Computed values

Q: What does HSE06 on r2SCAN+rVV10 geometries give for Mg-doped antipolar orthorhombic Pbca Hf0.5Zr0.5O2 with 3.12% Mg on the cation sites and 1.56% charge-compensating O vacancies on the O sites (in-plane lattice fixed to the polar phase's (111) plane at -3% biaxial strain, most stable orientation of this phase, one Zr16Hf15MgO63 special quasirandom structure) (remark: not checked against measurements)?
A: The calculated VBM–CBM gap (counting any defect levels) is 5.51 eV.

Q: What does HSE06//r2SCAN+rVV10 give for initially bare Si0.5Ge0.5(100), with buckled dimers (p(2×2)), after adsorbing 6.5 Br per nm² (1.23 nm² cell) (remark: one random arrangement of the alloy; r2SCAN+rVV10 missed its lab check on level shifts)?
A: The E_VBM − E_vac for the upper half of the slab is -6.25 eV and the LUMO level of the upper half of the slab relative to vacuum is -4.59 eV.

Task: estimate the hybrid DFT (HSE06) result for manganese replacing silicon in beta-Si3N4 (net magnetization 4 μB (q = -1), 5 μB (q = -2)).
Answer: mass-weighted displacement ΔQ between charge states -1 and -2 1.03 amu^½ Å and maximum ionic displacement between the -1 and -2 charge states 0.11 Å

Q: What does RPBE at r2SCAN's lattice give for N on Ga's site in wurtzite GaN in P63mc (charge +2, Cs symmetry)?
A: The minimum N-N bond distance at the defect site is 1.401 Å.

Q: What does RPBE give for interstitial H at the coincidence interface of B20 CoSi(001) with bcc Ta(110) (one impurity atom per 1.15 nm², near-coincidence match of 6:15 surface cells, in-plane rotation 1°, misfit accommodated by straining the tantalum 2.7% and -3.2%) (remark: the same calculation in r2SCAN missed its lab check; an idealized interface, with no sites tried inside the Ta; the interface was relaxed in a higher electronic state; the host has moments that may be an artifact; the conductor would break within itself first)?
A: The ΔW_sep per solute atom (Rice-Wang), solute on the CoSi fracture surface, negative for embrittlement is 0.16 eV.

Q: What does r2SCAN+rVV10 give for AlMe2(OiPr) adsorbed on bare W(110) (coverage 0.88 per nm², intact) (remark: at best metastable, as a reacted form is lower in r2SCAN+rVV10)?
A: The q_ads (Bader, net) is 0.01 e and the work function shift upon adsorption is -0.86 eV.

Q: What does r2SCAN-D4//ωB97X-D3(BJ) give for the gas-phase dissociative ionization e⁻ + GaMe(SiMe3) → Ga(SiMe3) + CH3⁺ + 2 e⁻ (remark: not checked against measurements)?
A: The reaction threshold energy from thermochemistry at 0 K is 12.02 eV.

Task: estimate the PBE0-D3(BJ)//ωB97X-D3(BJ) result for the gas-phase reaction Al(CH3)3 + SiF(OSiH3)3 → Al(CH3)2F + Si(CH3)(OSiH3)3 (second reactant: a molecular model of a fluoride; surface modeled: silica) (remark: not checked against measurements).
Answer: 298 K activation enthalpy for the singlet channel measured from the separated-reactant asymptote 36.9 kJ mol⁻¹

Task: estimate the PBEsol on r2SCAN+rVV10 geometries result for a slab model of the tetragonal Hf0.5Zr0.5O2 (110) surface (P42/nmc, free-standing, 2 cation layers) (bare surfaces, symmetry constraints applied, alternating planes of hafnium and zirconium, indices for lattice parameters 3.6, 3.6 and 5.2 Å) (remark: not checked against measurements).
Answer: polymorph energy of the bulk from which the slab was cut, measured from the monoclinic (P21/c) bulk 106.6 meV per cation

Q: What does DFT (r2SCAN) give for an O atom (neighbours Ga at 1.90 Å (which has 4 O), Zn at 1.92 Å (4 O), In at 2.12 Å (5 O), In at 2.40 Å (6 O); 2.36 Å from the defect) at interstitial H (charge 0; as H on metal; nearest metals Zn at 1.7 Å, In at 2.5 Å, Ga at 2.6 Å, In at 2.7 Å and In at 2.7 Å) in amorphous In-Ga-Zn oxide (In:Ga:Zn = 2:1:1) (remark: a learned potential made the glass; this form is never the stable one in HSE06)?
A: The ¹⁷O a_iso is -44.4 MHz, the ¹⁷O HFC tensor principal value of least magnitude is -25.5 MHz, the intermediate-magnitude ¹⁷O A-tensor principal component is -25.6 MHz and the ¹⁷O hyperfine principal value (largest in magnitude) is -82.1 MHz.

Task: estimate the DFT (r2SCAN) result for a Zn atom (bonded to 4 O; 3.61 Å from the defect) at interstitial H (charge -1; as a hydroxyl; nearest metals Zn at 2.6 Å, In at 2.7 Å, In at 2.7 Å, Ga at 3.0 Å and Ga at 3.3 Å) in low-density amorphous structure of InGaZnO4 at 5.24 grams per cubic centimetre (remark: such values missed their lab check; a learned potential made the glass; metals trap two of the electrons, and in HSE06 such forms are almost never as stable as charge +1; includes a lasting rearrangement of the glass).
Answer: ⁶⁷Zn quadrupole coupling C_Q (eQV_zz/h) 18.0 MHz and electric-field-gradient (EFG) asymmetry η 0.25

Q: What does rev-vdW-DF2//r2SCAN+rVV10 give for the removal of one surface atom as Al(g) on initially bare Al(100), after adsorbing 3.1 O per nm² (1.27 nm² cell) (remark: not checked against measurements; a rebuilt layer, which a real surface needn't reach; an upper bound)?
A: The lowest removal energy found among the sites, with any ligands supplied by the surface is 3.86 eV.

Q: What does harmonic transition-state theory on rev-vdW-DF2 give for the reaction Co(acac)3* + H* → Co(acac)2* + Hacac* on Al/Co-terminated CoAl(110) (Hacac: acetylacetone (enol), acac: acetylacetonate) (remark: this method missed its lab check on barriers; a lower minimum lies just before the saddle; DFT didn't follow the whole path)?
A: The log10 of the forward rate coefficient in s⁻¹ per surface site at 200 °C, for unit coverages of the reactants is -3.5, the log10 of the forward rate coefficient in s⁻¹ per surface site at 300 °C, for unit coverages of the reactants is -0.6 and the log10 of the forward rate coefficient in s⁻¹ per surface site at 400 °C, for unit coverages of the reactants is 1.5.

Task: estimate the HISS result for O_i in a-In-Ga-O (In:Ga = 1:2) (peroxide configuration when the defect charge is 0, one O coordinated by two Ga (1.97, 1.99 Å), the other by Ga (2.13 Å) and In (2.23 Å)) (remark: a learned potential made the glass; not checked against measurements, and a related check on crystals missed; a single hole may be bound too weakly; one site in one model).
Answer: trap depth E_c − E_t (0/−1) 0.74 eV, trap depth E_c − E_t (−1/−2) 2.01 eV, trap level E_t − E_v (0/−1) 3.21 eV and trap level E_t − E_v (−1/−2) 1.94 eV

Q: What does r2SCAN+rVV10 give for the reaction Si-C + H2 → Si-H + H-C of one molecule with one Si-C bond in amorphous SiOCN containing 11 atomic percent hydrogen (modeled as Si40O40N18C10H14) (at one 1.84 Å bond picked as typical, with the attacked Si bonded to 1 O, 2 N and 1 C, and the leaving C to 2 H and 2 Si at angles of 106°, 113° and 114° to the bond, in the product) (remark: the glass is a bond-switching model)?
A: The Bader charge on Si at the site of attack is 3.04 e, the q_Bader(leaving C) is -0.71 e, the QTAIM charge of the molecule's attacking H atom is -0.66 e and the transferred-H Bader charge is 0.00 e.

Task: estimate the hybrid DFT (HSE06) result for a titanium interstitial defect in InAs (remark: a lower state may be missing; a charge may not be stable; this method missed its lab check on levels).
Answer: no-phonon line energy for hole trapping by the defect in charge state +2 0.23 eV